AlLa2O3N in I4mm by G0W0 from r2SCAN (with r2SCAN's spin-orbit coupling added) => computed difference between the direct and fundamental band gaps (G0W0+SOC) 0.00 eV